Simulation summary

PtCd in P4/mmm, no. 123; PBEsol + Boltzmann transport (remark: the same calculation in r2SCAN missed its lab check); phonon-limited electrical resistivity along a at 673 K: 9.85 μΩ·cm; ρ_ph along the c axis at 673 K: 5.79 μΩ·cm; ρ_ph,avg at 673 K (average over directions): 7.99 μΩ·cm
C49 zirconium disilicide; r2SCAN + Boltzmann transport (remark: this method missed its lab check); phonon-limited electrical resistivity along a at 673 K: 37.2 μΩ·cm; b-axis phonon-limited resistivity at 673 K: 88.8 μΩ·cm; ρ_ph along the c axis at 673 K: 30.8 μΩ·cm; ρ_ph,avg at 673 K (average over directions): 42.5 μΩ·cm
SrPt3Al2 in P6/mmm, no. 191; PBEsol + Boltzmann transport (remark: the same calculation in r2SCAN missed its lab check; the lattice has imaginary phonons at 295 K in one or more functionals); phonon-limited electrical resistivity along a at 673 K: 61.2 μΩ·cm; ρ_ph along the c axis at 673 K: 11.7 μΩ·cm; ρ_ph,avg at 673 K (average over directions): 25.4 μΩ·cm
delta-Pd2Al3 in P-3m1; PBEsol + Boltzmann transport (remark: the same calculation in r2SCAN missed its lab check); phonon-limited electrical resistivity along a at 673 K: 13.8 μΩ·cm; ρ_ph along the c axis at 673 K: 18.7 μΩ·cm; ρ_ph,avg at 673 K (average over directions): 15.1 μΩ·cm
Zr2Al in I4/mcm; PBEsol + Boltzmann transport (remark: the same calculation in r2SCAN missed its lab check; the mean free path is too short for Boltzmann transport to be reliable); phonon-limited electrical resistivity along a at 673 K: 140 μΩ·cm; ρ_ph along the c axis at 673 K: 88.3 μΩ·cm; ρ_ph,avg at 673 K (average over directions): 117 μΩ·cm
hcp calcium metal; RPBE + Boltzmann transport; phonon-limited electrical resistivity along a at 673 K: 16.1 μΩ·cm; ρ_ph along the c axis at 673 K: 13.2 μΩ·cm; ρ_ph,avg at 673 K (average over directions): 15.0 μΩ·cm
Ni2TaAl in Fm-3m; r2SCAN + Boltzmann transport (remark: this method missed its lab check; the lattice has imaginary phonons at 295 K in one or more functionals; the mean free path is too short for Boltzmann transport to be reliable); phonon-limited electrical resistivity at 673 K: 141 μΩ·cm
W2CoB2 in Immm, no. 71; r2SCAN + Boltzmann transport (remark: this method missed its lab check); phonon-limited electrical resistivity along a at 673 K: 47.4 μΩ·cm; b-axis phonon-limited resistivity at 673 K: 34.3 μΩ·cm; ρ_ph along the c axis at 673 K: 64.5 μΩ·cm; ρ_ph,avg at 673 K (average over directions): 45.6 μΩ·cm
Ta3Be2 in P4/mbm, no. 127; RPBE + Boltzmann transport (remark: the same calculation in r2SCAN missed its lab check; the phonons aren't converged; the mean free path is too short for Boltzmann transport to be reliable); phonon-limited electrical resistivity along a at 673 K: 93.5 μΩ·cm; ρ_ph along the c axis at 673 K: 52.7 μΩ·cm; ρ_ph,avg at 673 K (average over directions): 74.3 μΩ·cm
LuPd2Si2 in I4/mmm; r2SCAN + SOC + Boltzmann transport (remark: the same calculation in r2SCAN missed its lab check); phonon-limited electrical resistivity along a at 673 K: 54.3 μΩ·cm; ρ_ph along the c axis at 673 K: 23.5 μΩ·cm; ρ_ph,avg at 673 K (average over directions): 37.8 μΩ·cm
YNi4Si in Cmmm, no. 65, in the setting with a < b; PBEsol + Boltzmann transport (remark: the same calculation in r2SCAN missed its lab check); phonon-limited electrical resistivity along a at 673 K: 44.7 μΩ·cm; b-axis phonon-limited resistivity at 673 K: 28.7 μΩ·cm; ρ_ph along the c axis at 673 K: 36.1 μΩ·cm; ρ_ph,avg at 673 K (average over directions): 35.3 μΩ·cm
SrNi2Ge in P63/mmc; r2SCAN + Boltzmann transport (remark: this method missed its lab check); phonon-limited electrical resistivity along a at 673 K: 18.9 μΩ·cm; ρ_ph along the c axis at 673 K: 283 μΩ·cm; ρ_ph,avg at 673 K (average over directions): 27.5 μΩ·cm